Simulation summary

A Ta atom (bonded to 5 F, and to N of the surface) of intact adsorbed TaF5 on bare TiN(100) (coverage 0.86 per nm²) was studied in r2SCAN ΔSCF on r2SCAN+rVV10 geometries (remark: not checked against measurements; less sure for a transition metal in a compound), where its XPS chemical shift of Ta 4f7/2 vs. Ta bonded to 5 F in TaF5(g) (adsorbate-free surface work function added) equals -7.52 eV, its initial-state Ta 4f7/2 binding energy shift (vs. Ta bound to 5 F in gaseous TaF5, work function of the adsorbate-free surface added) equals -2.59 eV and its final-state (FS) term of the Ta 4f7/2 CLS (ref. Ta bound to 5 F in TaF5 gas, adsorbate-free surface WF added) equals -4.93 eV.
A surface Ta atom (bonded to 3 N, and to O of the adsorbate; level with the adsorbate-free surface's top heavy atom; one of 3 alike) beside reacted iPrOH (split into C3H7O (on Ta) and H (on Ta)) on bare θ-TaN(0001), ending in Ta (θ = 1.12 nm⁻²) was studied in PBEsol ΔSCF on r2SCAN+rVV10 geometries (remark: its lab check passed, but had no case like this; the surface is metastable, as it has a lower form; other products may be lower), where its EB(Ta 4f7/2) − EB(substrate Ta 4f7/2) equals -0.46 eV.
Within HSE06 ΔSCF on r2SCAN+rVV10 geometries, a Ta atom (in a molecule with no bond to the surface; bonded to 5 N) of intact adsorbed Ta(NMe2)5 on β-Si3N4(0001) termination carrying 6.0 NH2 + 6.0 NH per nm² (θ = 0.67 nm⁻²) (remark: not checked against measurements; less sure for a transition metal in a compound) is found to have a Ta 4f7/2 BE shift referenced to Ta bonded to 5 N in the free pentakis(dimethylamino)tantalum molecule of -0.75 eV.
Within r2SCAN ΔSCF on r2SCAN+rVV10 geometries, a Ta atom (bonded to 5 F and H) of intact adsorbed TaF5 on H-terminated Si(111) (one H per top-layer Si atom) (θ = 0.87 nm⁻²) (remark: not checked against measurements; less sure, as electrons probably drifted into a level that the hole pulls down; less sure for a transition metal in a compound) is found to have an EB(Ta 4f7/2) − EB(Ta 4f7/2 of Ta bonded to 5 F in gas-phase TaF5) of -2.62 eV and a screening contribution to the Ta 4f7/2 binding energy shift with respect to Ta bound to 5 F atoms in gaseous TaF5 of -1.91 eV.
Within RPBE ΔSCF on r2SCAN+rVV10 geometries, a Ta atom (in F4Ta; bonded to 4 F, and to 2 Si of the surface) of reacted TaF5 (split into F4Ta (on Si and Ti) and F (on Ti)) on bare C54-TiSi2(001) (coverage 0.64 per nm²) (remark: not checked against measurements; the thin slab distorts; the surface is metastable, as it has a lower form; other products may be lower; less sure for a transition metal in a compound) is found to have a XPS chemical shift of Ta 4f7/2 vs. Ta bonded to 5 F in TaF5(g) (adsorbate-free surface work function added) of -7.32 eV.
A Ta atom (bonded to 5 F, and to O of the surface) of intact adsorbed TaF5 on TMS-functionalized α-cristobalite SiO2(101) with 2.4 O-TMS and 2.4 OH per nm² (θ = 0.61 nm⁻²) was studied in HSE06 ΔSCF on r2SCAN+rVV10 geometries (remark: not checked against measurements; one of several forms of this termination; less sure, as electrons probably drifted into a level that the hole pulls down; less sure for a transition metal in a compound), where its EB(Ta 4f7/2) − EB(Ta 4f7/2 of Ta bonded to 5 F in gas-phase TaF5) equals -2.18 eV.
A Ta atom (in Cl4Ta; bonded to 4 Cl, and to 2 O of the surface) of reacted TaCl5 (split into Cl4Ta (on O and Zn) and Cl (on Zn)) on hydroxylated wurtzite ZnO(0001), with 5.6 bridging OH per nm² (coverage 0.92 per nm²) was studied in HSE06 ΔSCF on r2SCAN+rVV10 geometries (remark: not checked against measurements; the slab has an unscreened polarization field; other products may be lower; less sure, as electrons probably drifted into a level that the hole pulls down; less sure for a transition metal in a compound), where its EB(Ta 4f7/2) − EB(Ta 4f7/2 of Ta bonded to 5 Cl in gas-phase TaCl5) equals -4.24 eV.
A Ta atom (in a molecule with no bond to the surface; bonded to 5 N) of intact adsorbed Ta(NMe2)5 on pristine NiAl(110) (θ = 1.08 nm⁻²) was studied in r2SCAN ΔSCF on r2SCAN+rVV10 geometries (remark: not checked against measurements; a charge-transfer final state, so the main line may lie higher; less sure for a transition metal in a compound), where its core-level Ta 4f7/2 binding-energy shift (relative to Ta bonded to 5 N in gaseous Ta(NMe2)5, after adding the adsorbate-free surface's work function) equals -0.28 eV and its final-state (screening) part of the Ta 4f7/2 shift (relative to Ta bonded to 5 N in gaseous Ta(NMe2)5, after adding the adsorbate-free surface's work function) equals -1.07 eV.